Simulation summary

With DD-PBE0 on HSE06 geometries, we obtain for interstitial molybdenum (Mo_i) in α-Al2O3 in R-3c (charge +2, spin 1, about S6 symmetry, nucleus: O with 4 Al at 1.87 to 1.97 Å, 4.25 Å from the atom with the most spin, mean of 6 alike) a ¹⁷O hyperfine coupling (Axx + Ayy + Azz)/3 of -0.47 MHz, an axial component of the ¹⁷O hyperfine tensor, (A∥ − A_iso)/2 of -0.22 MHz, a nuclear quadrupole coupling constant of ¹⁷O of 2.25 MHz and a Voronoi atomic spin population ρ of 0.001 electrons.
With transition-state theory on r2SCAN+rVV10, we obtain for a single Hf atom adsorbed at an A-type, square-microfaceted step of Ag(111) (remark: this method missed its lab check on barriers; the adatom is metastable, as it's lower once it enters or rearranges the surface) a step-edge diffusion hop rate per path along the lower side of the step at 25 °C of 1.7e+06 s⁻¹, a step-edge diffusion hop rate per path along the lower side of the step at 100 °C of 2.9e+07 s⁻¹, a step-edge diffusion hop rate per path along the lower side of the step at 250 °C of 7.4e+08 s⁻¹ and a step-edge diffusion hop rate per path along the lower side of the step at 400 °C of 4.4e+09 s⁻¹.
Calculations on polar Pca2₁ Hf0.5Zr0.5O2 containing Gd on 12.5% of cation sites together with compensating O-site vacancies on 3.12% of O sites (on a (111) polar-phase template at -2% epitaxial strain, in its own energetically favored orientation, one Hf14Zr14Gd4O62 quasirandom configuration) with r2SCAN+rVV10 yield an effective coordination number of oxygen of 3.4 and a d_mean(O), bond length of 2.138 angstrom.
Calculations on a defect pair of a silicon antisite on the carbon site and interstitial hydrogen (Si_C–H_i) in 4H-CSi (at the k site of the C sublattice, magnetization 0 μB (charge state +1) and 1 μB (charge state 0), metastable geometry in charge state 0) with DD-r2SCAN + one-dimensional multiphonon theory with HSE06 coupling (remark: one charge is never the lowest (negative U); other routes probably dominate; such values missed their lab check badly, and real capture can be far faster) yield a direct non-radiative multiphonon capture cross-section for holes at 300 K, defect initially in charge state 0 of 4.2e-20 cm².
With optB86b-vdW, we obtain for a bilayer of GaSe-type GaInSe2 (Se-Ga-In-Se from the bottom) on SnSe2 midway between AbC AbbA and AbC BccB stacking (stacking order: bottom → top, anions: uppercase, in-plane lattices: strained to match) (remark: not checked against measurements) an out-of-plane potential difference (top minus bottom, in vacuum) of -125.6 mV.
With HSE06 on r2SCAN geometries, we obtain for an O atom (bonded to 4 In; 3.26 Å from the defect) at an O vacancy holding two H (charge +2; as one H on metal and a hydroxyl; the missing O was bonded to 4 In; nearest metals In at 2.2 Å, In at 2.2 Å, In at 2.2 Å, In at 2.7 Å and In at 3.8 Å) in a-In-Ga-O (cation ratio In:Ga = 3:1) (remark: such values missed their lab check; a learned potential made the glass; the sign means little, as η is near 1) an oxygen-17 quadrupolar coupling C_Q of 3.30 MHz.
Calculations on an N atom (bonded to 4 Ti at 2.05 to 2.10 Å and 1 La at 2.52 Å; bonded to the added La; in the electrode's outer plane) at La on Ti's site (1.0 Å outside the electrode's outer plane) in a stack of monoclinic HfO2(010) between TiN(001) electrodes with r2SCAN ΔSCF (remark: atoms' shifts narrowly missed their lab check; one small model of the interface; the stack has a lower, rebuilt form; includes a wider rearrangement of the stack) yield a ΔBE (N 1s, same atom, with defect minus without) of -0.43 eV.
Calculations on the gas-phase ligand exchange HfCl4 + GeH4 → HfHCl3 + GeH3Cl with ωB97X-D3(BJ) yield a ΔS of reaction at 1 bar and 298 K of 28.1 J/(mol K) and a ΔZPVE from reactants to products of -0.1 kJ mol⁻¹.
Calculations on the band of the symmetric Ge-H stretch of GeH3 bonded to Ge (one mode per cell) at the reacting site after the step GeH4(g) → GeH3* + H* (at neighbouring atoms of two dimers in one row (bare Ge and bare Ge)) on clean Si(001)-2×1 (2.4 nm² cell) with r2SCAN+rVV10 (remark: not checked against measurements; the product may have lower forms) yield an integrated IR absorption intensity per cell, polarised along the surface normal of 24 km/mol.
Calculations on interstitial O near the interface of amorphous HfO2 on amorphous InGaZn4O7 (0.3 Å into the amorphous HfO2 from interface 2, bonded to 1 O at charge +2, bonded to 1 Hf + 1 In + 1 Zn at charge -2) with HISS (remark: one site in one model; a metastable level in HSE06; includes a wider rearrangement of the stack; the defect moves or rebonds away from this site; not converged with the cell's size; the same calculation in HSE06 missed its lab check) yield a Fermi level above the amorphous InGaZn4O7 VBM at which charge states 0 and -1 have equal formation energy of 2.86 eV.
With r²SCAN, we obtain for palladium incorporated on the zirconium sublattice (PdZr) in monoclinic O2Zr (total spin moment of 1 μB in the +1 charge state and 0 μB in the 0 charge state) (remark: the same atoms are lower as another defect) an offset ΔQ of the potential energy curve minima for charge states +1 and 0 of 2.00 amu^½ Å and a max. atomic displacement, +1/0 of 0.13 angstrom.
Calculations on an O vacancy near the SiO2/Si0.5Ge0.5(001) interface, Si0.5Ge0.5 coherently strained to Si (0.9 Å into the Si0.5Ge0.5 from interface 1, total charge 0, reaction: Si-Si + HF → Si-F + H-Si) with r2SCAN+rVV10 (remark: one path at one site in one model; the reactants have a lower arrangement; not checked against measurements) yield an EIS relative to neutral site + HF(g) of -0.18 eV.
Calculations on an F atom (bonded to Si of the surface; one of 2 alike) of reacted XeF2 (split into Xe (on Si) and 2 × F (on Si)) on bare β-Si3N4(0001) (coverage 0.67 per nm²) with r2SCAN ΔSCF on r2SCAN+rVV10 geometries (remark: its lab check passed, but had no case like this; the surface is metastable, as it has a lower form; other products may be lower) yield an EB(F 1s) (adsorbate-free surface E_vac = 0, calibrated to one experimental line) of 691.29 eV.
With harmonic transition-state theory on r2SCAN+rVV10//rev-vdW-DF2, we obtain for the reaction SiH3CH3* → CH3* + SiH3* on Si-terminated IrSi(011) (axes b < a < c) precovered with 2.5 CH2CHCH2 per nm² (supercell area of 1.57 nm²) (remark: the same calculation in rev-vdW-DF2 missed its lab check on clean surfaces' barriers; the layer rearranges into a higher form than its reference, and a lower one may exist) a lg(k_rev/s⁻¹) at 300 °C, site-normalised, unit coverages of -17.6.
With PBEsol on HSE06 geometries, we obtain for Zr on Si's site next to interstitial Cu in alpha-quartz SiO2 in P3221 (charge +2, spin 1/2, about C1 symmetry, nucleus: Zr with 4 O at 1.88 to 2.06 Å, part of the defect, 3.0 Å from the atom with the most spin) a Voronoi atomic spin population ρ of -0.003 electrons.
With LDA, we obtain for Y-doped tetragonal (P42/nmc) HfO2 with Y on 12.5% of cation sites and compensating vacancies on 3.12% of O sites (on a (111) polar-phase template at -2% epitaxial strain, in its own energetically favored orientation, one Hf28Y4O62 quasirandom configuration) (remark: the same calculation in r2SCAN+rVV10 missed its lab check; the tetragonal cell is distorted, and is tetragonal only on average) an energy relative to the polar o-phase (Pca2_1) film of -32.5 meV per formula unit.